Calculated properties

r2SCAN+rVV10 run on Mg3In4 in Cmmm, (170) surface finished: γ_surf = 0.63 J/m²
r2SCAN meta-GGA run on AlLuO3 in Ia-3, V_Lu (q = 0), Lu-rich finished: defect formation energy = 14.40 eV